DFT results

According to revTPSS, Li5AuCu4 [Cmmm] has a density of states within about 0.2 eV of the Fermi level of 0.303 states/eV per atom. At the optB88-vdW level, Nb6C3N [R3] shows a computed band gap of 0.00 eV. At the GGA-PBEsol level, SnGeSTe [R3m] ((0001) in-plane biaxial strain of +2.4%, no out-of-plane cell relaxation) shows an energy relative to the unstrained cell of 10.10 meV/atom and a mean in-plane stress, positive in tension of 2.689 GPa. According to GGA-PBEsol, Ba2YAu5S6 [C2/m] has a hole mass (harmonic mean over directions) of 0.495 m_e, a shear modulus (Hill average) of 18.26 GPa, a Young's modulus (Hill average) of 49.43 GPa, a Poisson's ratio (Hill average) of 0.353 and a longitudinal speed of sound in a polycrystal of 3.128 km/s.